ScCu2AlO4 (P-3m1), (11-20) surface, 7.5 Å film | LDA | surface energy per unit area: 1.22 J m⁻²
(100) ordered GaP0.2As0.4Sb0.4 surface (Imm2), t_film = 6.3 Å | PET-MAD-S 1.6 (machine-learned potential) | surface energy per unit area: 0.65 J m⁻²
BaPtSb (P-6m2), (11-20) surface, 4.5 Å film | PBE (remark: doubtful: it includes the strain energy of another functional's geometry) | surface energy per unit area: 0.49 J m⁻²
(11-20) NiCu surface (P-6m2), t_film = 4.9 Å | optB88-vdW (remark: doubtful: it includes the strain energy of another functional's geometry) | surface energy per unit area: 2.53 J m⁻²
(010) TiVSi2 surface (Cmmm), t_film = 8.4 Å | PBEsol | surface energy per unit area: 1.52 J m⁻²
(110) CaF2-type PtGa2 surface, t_film = 10.5 Å | PBEsol | surface energy per unit area: 1.17 J m⁻²
CoNiSnSi (P4mm), (110) surface, 6.8 Å film | PBE | surface energy per unit area: 0.78 J m⁻²
(110) Ti2PtZn surface (P4mm), t_film = 4.6 Å | PBE | surface energy per unit area: 1.45 J m⁻²
germanium diselenide (GeSe2) (Fdd2), (010) slab, t_film = 16.1 Å | r²SCAN (remark: doubtful: it includes the strain energy of another functional's geometry) | surface energy per unit area: 0.25 J m⁻²
(100) Mg5Zn2O7 surface (C2/m), t_film = 9.4 Å | MACE-MPA-0 (machine-learned potential) | surface energy per unit area: 1.11 J m⁻²
(100) ordered Zr0.5Ti0.5Si surface (Pmn21), t_film = 3.7 Å | PBEsol | surface energy per unit area: 2.14 J m⁻²
LiRh2As (Fm-3m), (110) surface, 8.3 Å film | SevenNet-0 (machine-learned potential) | surface energy per unit area: 1.11 J m⁻²
(11-20) ordered In0.5Al0.5N surface (P3m1), t_film = 6.7 Å | LDA (remark: doubtful: it includes the strain energy of another functional's geometry) | surface energy per unit area: 1.71 J m⁻²
Ga2AsBi (R3m), (11-20) surface, 10.5 Å film | LDA | surface energy per unit area: 0.51 J m⁻²
GeSiO4 (Cmmm), (010) surface, 6.1 Å film | MACE-MPA-0 (machine-learned potential) | surface energy per unit area: 0.81 J m⁻²
(11-20) ordered Mg0.75Zn0.25S surface (P-6m2), t_film = 6.3 Å | PBEsol | surface energy per unit area: 0.54 J m⁻²
(110) β-LiPb surface, t_film = 9.9 Å | PBE | surface energy per unit area: 0.46 J m⁻²
(11-20) NaBiSeTe surface (R3m), t_film = 4.4 Å | LAK (remark: doubtful: it includes the strain energy of another functional's geometry) | surface energy per unit area: 0.22 J m⁻²
(100) matlockite-type SrFBr surface, t_film = 8.4 Å | PBE (remark: doubtful: it includes the strain energy of another functional's geometry) | surface energy per unit area: 0.42 J m⁻²
(100) ordered InP0.5As0.5 surface (Pmn21), t_film = 6.4 Å | PET-OMat-S (machine-learned potential) | surface energy per unit area: 0.54 J m⁻²
(110) Co2Ag surface (I4/mmm), t_film = 3.8 Å | EAM (force field) | surface energy per unit area: 1.53 J m⁻²
rutile GeO2 (P42/mnm), (101) surface, 4.8 Å film | TPSS (remark: doubtful: it includes the strain energy of another functional's geometry) | surface energy per unit area: 1.34 J m⁻²
Heusler LuCu2In (Fm-3m), (110) surface, 9.3 Å film | PBE+D3 (remark: doubtful: it includes the strain energy of another functional's geometry) | surface energy per unit area: 1.71 J m⁻²
(11-20) ordered Cd0.5Zn0.5Se surface (R3m), t_film = 6.2 Å | PET-OMAD-S (machine-learned potential) | surface energy per unit area: 0.36 J m⁻²